Calculated properties

With r²SCAN, we obtain for Ge₂TaTi (space group Cmmm) (at 5 GPa) a lattice constant a of 3.598 Å, a lattice constant b of 4.671 Å, a lattice constant c of 7.538 Å, a density of 9.806 g/cm³, a mean distance to the nearest neighbour of 2.586 Å and a mean distance from the Ta site to its 12 nearest neighbours of 2.876 Å.
Calculations on AlNbO₄ (space group P-4m2) (at 20 GPa) with GGA-PBE (remark: doubtful) yield a hole mass (harmonic mean over directions) of 1.239 m_e.